Calculated properties

Calculations on Ag4GeP10 [#160] with DFT (r2SCAN) yield an elastic tensor component C11 of 126 GPa, an elastic tensor component C12 of 51.7 GPa, an elastic tensor component C13 of 33.0 GPa, an elastic tensor component C33 of 132 GPa, an elastic tensor component C44 of 30.6 GPa and an elastic tensor component C14 of 12.3 GPa.